Computed values

## HfN3RuTi (P3m1), fixed HfZrTiN3 cell
PBE results
c-axis resistivity–mean free path product: 38.99 10⁻¹⁶ Ω m²

## Al2CuTi2 (R3m)
PBEsol results
c-axis resistivity–mean free path product: 71.42 10⁻¹⁶ Ω m²

## Se4SnTa (P-6m2)
PBE+D3(BJ) results
c-axis resistivity–mean free path product: 44.86 10⁻¹⁶ Ω m²

## hcp Cd (P63/mmc)
PW91 results
c-axis resistivity–mean free path product: 10.02 10⁻¹⁶ Ω m²

## α-Ti
PBEsol results
c-axis resistivity–mean free path product: 10.24 10⁻¹⁶ Ω m²

## GeO2Pt (R-3m)
PBEsol results
remark: doubtful
c-axis resistivity–mean free path product: 19.91 10⁻¹⁶ Ω m²

## CHf3N2 (P-3m1)
PBE results
c-axis resistivity–mean free path product: 8.899 10⁻¹⁶ Ω m²

## NbSi3TaTi (I4mm)
PBEsol results
c-axis resistivity–mean free path product: 10.66 10⁻¹⁶ Ω m²

## AuNi3Sn2 (P-3m1)
PBE results
c-axis resistivity–mean free path product: 13.74 10⁻¹⁶ Ω m²

## α-CTa2 (P-3m1), pressurized to 20 GPa
PBE results
c-axis resistivity–mean free path product: 19.47 10⁻¹⁶ Ω m²

## WSi2C3 (P3m1)
PBE results
c-axis resistivity–mean free path product: 53.65 10⁻¹⁶ Ω m²

## Al4Ba (I4/mmm)
PBE results
c-axis resistivity–mean free path product: 62.07 10⁻¹⁶ Ω m²

## Al2Li3 (R-3m)
PBE results
c-axis resistivity–mean free path product: 19.01 10⁻¹⁶ Ω m²

## HfNb2CN2 (P-3m1)
PBEsol results
c-axis resistivity–mean free path product: 8.324 10⁻¹⁶ Ω m²

## NZr2 (P42/mnm)
PBE results
c-axis resistivity–mean free path product: 8.683 10⁻¹⁶ Ω m²

## SrNi2As2 (I4/mmm)
PBEsol results
c-axis resistivity–mean free path product: 11.16 10⁻¹⁶ Ω m²